gaseous ZnEt(SH), name: ethyl(sulfanyl)zinc; G0W0@ωB97X-D3(BJ)//ωB97X-D3(BJ) (remark: not checked against measurements); binding energy of occupied level 8 (counted from the highest, with levels of like energy grouped): 15.2 eV; binding energy of occupied level 9 (counted from the highest, with levels of like energy grouped): 17.1 eV; binding energy of occupied level 10 (counted from the highest, with levels of like energy grouped): 17.3 eV; binding energy of occupied level 11 (counted from the highest, with levels of like energy grouped): 20.2 eV; binding energy of occupied level 12 (counted from the highest, with levels of like energy grouped): 21.9 eV; binding energy of occupied level 13 (counted from the highest, with levels of like energy grouped): 24.0 eV
gaseous GaMe3(CO), name: carbonyltrimethylgallium; G0W0@ωB97X-D3(BJ)//ωB97X-D3(BJ) (remark: not checked against measurements); binding energy of occupied level 8 (counted from the highest, with levels of like energy grouped): 21.4 eV; binding energy of occupied level 9 (counted from the highest, with levels of like energy grouped): 21.9 eV; binding energy of occupied level 10 (counted from the highest, with levels of like energy grouped): 25.0 eV; binding energy of occupied level 11 (counted from the highest, with levels of like energy grouped): 36.6 eV
gaseous In(SiMe3)Cl2, name: dichloro(trimethylsilyl)indium; G0W0@ωB97X-D3(BJ)//ωB97X-D3(BJ) (remark: not checked against measurements); binding energy of occupied level 8 (counted from the highest, with levels of like energy grouped): 14.5 eV; binding energy of occupied level 9 (counted from the highest, with levels of like energy grouped): 15.0 eV; binding energy of occupied level 10 (counted from the highest, with levels of like energy grouped): 15.3 eV; binding energy of occupied level 11 (counted from the highest, with levels of like energy grouped): 16.5 eV; binding energy of occupied level 12 (counted from the highest, with levels of like energy grouped): 22.7 eV; binding energy of occupied level 13 (counted from the highest, with levels of like energy grouped): 23.2 eV
gaseous ZnCl(NiPr2), name: chloro(diisopropylamido)zinc; G0W0@ωB97X-D3(BJ)//ωB97X-D3(BJ) (remark: not checked against measurements); binding energy of occupied level 8 (counted from the highest, with levels of like energy grouped): 12.9 eV; binding energy of occupied level 9 (counted from the highest, with levels of like energy grouped): 14.0 eV; binding energy of occupied level 10 (counted from the highest, with levels of like energy grouped): 14.1 eV; binding energy of occupied level 11 (counted from the highest, with levels of like energy grouped): 14.4 eV; binding energy of occupied level 12 (counted from the highest, with levels of like energy grouped): 14.8 eV; binding energy of occupied level 13 (counted from the highest, with levels of like energy grouped): 15.4 eV